Calculated properties

hybrid DFT (HSE06) predicts that a (110)-oriented CoPt8 surface [I4/mmm] (d_slab = 17.5 Å) has a theoretical energy band gap of 0.00 eV.